Computed values

HSE06+D3 run on NaHTe in P4/nmm, no. 129 finished: mass per unit volume = 3.154 g/cm3, nearest-neighbor distance averaged over all atoms = 2.160 angstrom, a-axis length = 5.943 angstrom, average Te-site bond length (first coordination sphere) = 1.659 angstrom
GGA-PBEsol run on Zn2Pb5S5Se2 in Cm finished: average electron effective mass = 0.36 m0
evGW0@r²SCAN run on M-carbon (C) finished: calculated minimum vertical band gap = 6.040 eV [observed: C (diamond, Fd-3m): smallest direct gap = 7.3 eV (Γ25'v to Γ15c)]
EV93 run on molybdenum fluoride MoF6 in P-31m, no. 162, keeping the ReF6 lattice finished: calculated minimum vertical band gap = 4.119 eV